DFT results

BaCuAl2 [R3m]
functional: DFT-r2SCAN
Ba 5d PDOS at EF (states/eV/Ba atom): 0.85
Cu 3d PDOS at EF (states/eV/Cu atom): 0.088
Al 3p PDOS at EF (states/eV/Al atom): 0.49